Compound  Space group  Case  Method  Remark  Result
Pt3NiO8  -  neutral Ni-on-Pt antisite defect (Ni_Pt) in a sheet, 36-atom cell  BEEF-vdW  -  EA 6.88 eV
BaPtSi3  I4mm  (100) surface, 4.4 Å film  GAM  -  N(E) within ~0.2 eV of EF 0.562 states/eV per atom
Sn4Ge5Si7  P3m1  C dopant on a Si site (C_Si) (site 5 of 7), 1 in 21  SOGGA  doubtful: it includes the strain energy of another functional's geometry  substitution energy E_sub 2.59 eV
Gd2BiO2 (100) surface  I4/mmm  3.9 Å film  DFT-r2SCAN  -  γ_surf 0.94 J/m2
Zr3Co2Ga4  C2/m  (110) surface, 14.9 Å film  r2SCAN+rVV10  doubtful: it includes the strain energy of another functional's geometry  γ_surf 2.15 J/m2
Cd4HgS3Te2  Cm  neutral Hg-on-Te antisite (next to 2 Cd and 2 Hg), 30-atom cell, from the pure elements  r2SCAN+SOC  doubtful: it includes the strain energy of another functional's geometry  formation energy 1.87 eV
Ca5Zn4Ga (101) surface  P4/mmm  3.5 Å film  DFT-PBEsol  doubtful  N(E) within ~0.2 eV of EF 1.043 states/eV per atom
InSb3SeTe5  R3m  neutral Se-on-Te antisite defect (Se_Te) (site 4 of 5), 40-atom cell, from the pure elements  rVV10  -  formation energy -0.15 eV
Ta2Ti3C5 (010) surface  Immm  8.7 Å film  DFT-HSE06  -  E_vac − EF 3.80 eV
WAlO4 (010) surface  P21/c  4.5 Å film  HISS  doubtful: it includes the strain energy of another functional's geometry  γ_surf 0.96 J/m2
In5P3As2 (100) surface  C2  18.8 Å film  DFT-HSE06  doubtful: it includes the strain energy of another functional's geometry  γ_surf 0.90 J/m2
K2Na2ThO4  C2/m  Ba dopant on a K site (Ba_K), 1 in 6  DFT-r2SCAN  -  lattice parameter a 12.71 angstrom; length of lattice vector b 3.708 angstrom; c 8.917 angstrom; average nearest-neighbor distance at the 5-coordinate dopant site 2.715 angstrom; lattice volume change on a per-atom basis 1.765 %
Au6Ag5Ge  C2/m  -  DFT-HSE06  -  N(E) within ~0.4 eV of EF 0.237 states/eV per atom
NiSb2 (001) surface  Pa-3  12.4 Å film  DFT-r2SCAN  -  average nearest-neighbour interatomic distance 2.522 angstrom; distance between the top and bottom atomic planes of the slab 10.32 angstrom; closest atom–atom distance 2.482 angstrom
HfTi2Se (010) surface  Cmcm  14.6 Å film  DFT-PBEsol  -  γ_surf 2.24 J/m2
PtSi3As2  P1  Au dopant on a Pt site (Au_Pt) (site 2 of 2), 1 in 6  PET-OMAD-S (machine-learned potential)  -  substitution energy E_sub 1.95 eV